Task: estimate the B2GP-PLYP-D3(BJ)//ωB97X-D3(BJ) result for the gas-phase dissociation Zr(NHMe)4 → Zr(NHMe)3 + NHMe (remark: not checked against measurements).
Answer: bond dissociation energy at 0 K 3.98 eV

Q: What does B2GP-PLYP-D3(BJ)//ωB97X-D3(BJ) give for the dissociation of Ta(SiCl$_3$)Cl$_4$ into Ta(SiCl$_3$)Cl$_3$ and Cl in the gas phase (remark: not checked against measurements)?
A: The bond dissociation energy at 0 K is 3.89 eV.

Q: What does B2GP-PLYP-D3(BJ)//ωB97X-D3(BJ) give for CF$_3$CH=CF$_2$(g) dissociating to CF$_3$CHCF(g) and F(g) (parent molecule: 1,1,3,3,3-pentafluoropropene) (remark: not checked against measurements)?
A: The bond dissociation energy at 0 K is 5.41 eV.

Q: What does ωB97M-V//ωB97X-D3(BJ) give for InH$_3$(CO)(g) dissociating to InH$_3$(g) and CO(g) (remark: not checked against measurements)?
A: The bond dissociation energy at 0 K is 0.22 eV.

Q: What does r²SCAN-D4//ωB97X-D3(BJ) give for the gas-phase dissociation GaCl3(thf) → GaCl3 + THF (thf: tetrahydrofuran) (remark: not checked against measurements)?
A: The bond dissociation energy at 0 K is 1.22 eV.

Task: estimate the PBE0-D3(BJ)//ωB97X-D3(BJ) result for the gas-phase dissociation GaCl3(CO) → GaCl2(CO) + Cl (remark: not checked against measurements).
Answer: bond dissociation energy at 0 K 4.21 eV

Task: estimate the r²SCAN-D4//ωB97X-D3(BJ) result for the dissociation of CFCl$_3$ into CCl$_3$ and F in the gas phase (remark: not checked against measurements).
Answer: bond dissociation energy at 0 K 4.35 eV

Task: estimate the PBE0-D3(BJ)//ωB97X-D3(BJ) result for the gas-phase dissociation InCl2(OSiMe3) → InCl2 + OSiMe3 (remark: not checked against measurements).
Answer: bond dissociation energy at 0 K 3.50 eV

Q: What does B2GP-PLYP-D3(BJ)//ωB97X-D3(BJ) give for the gas-phase dissociation LaHEt2 → LaHEt + C2H5 (remark: not checked against measurements)?
A: The bond dissociation energy at 0 K is 2.66 eV.

Q: What does PBE0-D3(BJ)//ωB97X-D3(BJ) give for the gas-phase dissociation CH2 → CH + H (remark: not checked against measurements)?
A: The bond dissociation energy at 0 K is 4.50 eV.

Q: What does ωB97M-V//ωB97X-D3(BJ) give for the gas-phase dissociation InH2(NMe2) → InH(NMe2) + H (remark: not checked against measurements)?
A: The bond dissociation energy at 0 K is 3.10 eV.

Q: What does ωB97M-V//ωB97X-D3(BJ) give for the gas-phase dissociation CH2SiMe3 → SiMe3 + CH2 (parent molecule: trimethylsilylmethyl radical) (remark: not checked against measurements)?
A: The bond dissociation energy at 0 K is 4.43 eV.

Q: What does ωB97M-V//ωB97X-D3(BJ) give for the gas-phase dissociation La(OMe)3 → La(OMe)2 + OCH3 (remark: not checked against measurements)?
A: The bond dissociation energy at 0 K is 4.66 eV.

Q: What does r²SCAN-D4//ωB97X-D3(BJ) give for the gas-phase dissociation BCl3(NMe3) → BCl2(NMe3) + Cl (remark: not checked against measurements)?
A: The bond dissociation energy at 0 K is 4.76 eV.

Task: estimate the ωB97M-V//ωB97X-D3(BJ) result for the gas-phase dissociation Ru(Me-amd) → Ru + Me-amd (Me-amd: N,N'-dimethylacetamidinato) (remark: not checked against measurements; a ground state's spin is unsure; an atom's spin-orbit lowering may be too small).
Answer: bond dissociation energy at 0 K 2.97 eV

Task: estimate the ωB97M-V//ωB97X-D3(BJ) result for the gas-phase dissociation SiF3(OtBu) → SiF3 + OtBu (remark: not checked against measurements).
Answer: bond dissociation energy at 0 K 5.54 eV

Q: What does B2GP-PLYP-D3(BJ)//ωB97X-D3(BJ) give for the gas-phase dissociation SnH2Br → SnHBr + H (remark: not checked against measurements)?
A: The bond dissociation energy at 0 K is 1.47 eV.

Task: estimate the r²SCAN-D4//ωB97X-D3(BJ) result for the gas-phase dissociation W(vinyl)Cl5 → W(vinyl)Cl4 + Cl (remark: not checked against measurements).
Answer: bond dissociation energy at 0 K 2.17 eV

Q: What does B2GP-PLYP-D3(BJ)//ωB97X-D3(BJ) give for the gas-phase dissociation TeH(NMe2) → TeH + NMe2 (remark: not checked against measurements)?
A: The bond dissociation energy at 0 K is 1.67 eV.

Q: What does B2GP-PLYP-D3(BJ)//ωB97X-D3(BJ) give for the gas-phase dissociation ZnHMe → ZnMe + H (remark: not checked against measurements)?
A: The bond dissociation energy at 0 K is 3.28 eV.

Task: estimate the CCSD(T)//ωB97X-D3(BJ) result for the gas-phase dissociation MoMeF2 → MoMeF + F (remark: not checked against measurements).
Answer: bond dissociation energy at 0 K 5.44 eV

Q: What does B2GP-PLYP-D3(BJ)//ωB97X-D3(BJ) give for the gas-phase dissociation ReO(OMe) → ReO + OCH3 (remark: not checked against measurements; a ground state's spin is unsure; lacks the spin-orbit correction)?
A: The bond dissociation energy at 0 K is 4.80 eV.

Task: estimate the ωB97M-V//ωB97X-D3(BJ) result for the gas-phase dissociation Rh(SiH3) → Rh + SiH3 (remark: not checked against measurements; a ground state's spin is unsure; an atom's spin-orbit lowering may be too small).
Answer: bond dissociation energy at 0 K 2.92 eV

Task: estimate the ωB97M-V//ωB97X-D3(BJ) result for the gas-phase dissociation GaMe2(CH2SiMe3) → GaMe(CH2SiMe3) + CH3 (remark: not checked against measurements).
Answer: bond dissociation energy at 0 K 3.25 eV